Computed values

Cd₂HgO₃ (R-3m, No. 166) by r²SCAN -> energy separation between the two highest valence bands 0.00 eV
ScPt4In3 (I4/mmm) by r²SCAN -> unscreened Drude plasma frequency ħω_p 5.19 eV, lowest principal unscreened plasma frequency 3.11 eV, energy of the lowest plasmon mode 12.61 eV, negative of the ratio of the real to the imaginary part of the permittivity at 633 nm 0.88, solar absorptivity of the opaque material 34 %, visible light transmittance of a 10 nm film 37 %
Al₃AuSr₃Si₂ (P-62m, No. 189) by r²SCAN -> ρλ product along the least favorable axis 66.7 ×10⁻¹⁶ Ω m²
Zn₃DyP₃ (P6₃/mmc, No. 194) by r²SCAN -> mean atomic volume 19 Å³ per atom
NbTi₂Sc₃N₆ (C2/m, No. 12) by r²SCAN -> density of electronic states at ε_F 0.34 per eV per atom
Pd₃WTi₄ (P4/mmm, No. 123) by r²SCAN -> hyperbolic window width 0.00 eV, average interband ε₂ between 800 and 2500 nm 48
Fe₂CaSrAs₂F₂ (P4mm, No. 99) by r²SCAN -> DOS effective mass m_d* of the conduction band 3.7 m_0, conduction-band effective DOS at room temperature 1.8e+20 cm⁻³, energy offset of the next same-spin conduction band 0.01 eV, hole effective mass 0.77 m_0, hole DOS mass m_dh 1.8 m_0, hole effective density of states (Nv) at room temperature 6.1e+19 cm⁻³
RuNbO4 (I41md) by r²SCAN -> Fermi-level DOS projected onto Ru 4d orbitals (per eV per Ru atom) 0.47, Fermi-level DOS projected onto Nb 4d orbitals (per eV per Nb atom) 0.035, Fermi-level DOS projected onto O 2p orbitals (per eV per O atom) 0.036
Au₃Na₂RbP₂ (R-3m, No. 166) by HSE06 -> calculated VBM–CBM gap 0.8 eV
Cu₂Ca (P6/mmm, No. 191) by r²SCAN -> stiffness coefficient c11 110 GPa, stiffness coefficient c12 60.3 GPa, stiffness coefficient c13 41.3 GPa, stiffness coefficient c33 61.4 GPa, stiffness coefficient c44 30.1 GPa
UCe₂S₆ (Immm, No. 71) by r²SCAN -> DOS effective mass m_d* of the conduction band 14 m_0, conduction-band effective DOS at room temperature 1.3e+21 cm⁻³, energy offset of the next same-spin conduction band 0.00 eV, hole effective mass 15 m_0, hole DOS mass m_dh 11 m_0, hole effective density of states (Nv) at room temperature 9.8e+20 cm⁻³
CdMgBaCl₆ (P-31c, No. 163) by r2SCAN+rVV10 -> ΔH_f -2.2 eV atom⁻¹
MgZn(SO4)2 (P21/c) by r²SCAN -> shortest S–O bond length 1.46 Å, shortest Zn–O bond length 1.95 Å, shortest Mg–O bond length 1.99 Å
Au₂RhBa₅ (Pbam, No. 55) by r²SCAN -> ΔH_f -0.5 eV atom⁻¹
WScN₃ (R3c, No. 161) by GW (G₀W₀@r2SCAN) -> calculated VBM–CBM gap 2.3 eV
ZnNi₅Te (P4/mmm, No. 123) by HSE06 -> calculated VBM–CBM gap 0.0 eV
In2CrBr4 (I4/mmm) by r2SCAN+U+rVV10 -> μ_Cr 3.64 μB
Sc4Pt2Ag (R-3m) by r²SCAN -> mean atomic volume 20 Å³ per atom
USr₂O₅ (P2₁/c, No. 14) by r²SCAN -> average net Bader charge per Sr atom 1.63 e, average net Bader charge per U atom 2.95 e, average net Bader charge per O atom -1.24 e
CuP4S3I (Cmce) by r2SCAN+rVV10 shifted to the HSE06 gap -> index of refraction for a-polarized light (589 nm) 2.65, b-axis refractive index at 589 nm 2.86, refractive index along the c axis at 589 nm 2.64
VCoRhZn (F-43m) by r²SCAN -> interband part of Im ε(ω) at a photon energy of 0.5 eV 43, interband part of Im ε(ω) at a photon energy of 0.75 eV 39, interband part of Im ε(ω) at a photon energy of 1 eV 39, interband part of Im ε(ω) at a photon energy of 1.25 eV 33, interband part of Im ε(ω) at a photon energy of 1.5 eV 31, interband part of Im ε(ω) at a photon energy of 2 eV 47
CaCrC₂O₆ (P-1, No. 2) by r2SCAN+U -> stiffness coefficient c45 0.3 GPa, stiffness coefficient c46 -2.6 GPa, stiffness coefficient c56 -27.9 GPa
PtMo₃B₃ (Cmcm, No. 63) by r²SCAN -> distance between nearest boron atoms 1.80 Å, shortest Pt–B bond length 2.20 Å, shortest Mo–B bond length 2.29 Å
Na₃FeSiO₇C (P2₁/m, No. 11) by r2SCAN+U shifted to the HSE06 gap -> absorption threshold for vertical transitions at α = 1 μm⁻¹ 4.14 eV, calculated optical absorption onset relative to E_g 0.08 eV, absorption threshold for vertical transitions at α = 10 μm⁻¹ 4.43 eV, linear absorption coefficient (direct transitions, 589 nm) 0.00 per μm, theoretical maximum power conversion efficiency of a 0.5 μm thick solar cell from direct absorption 0.0 %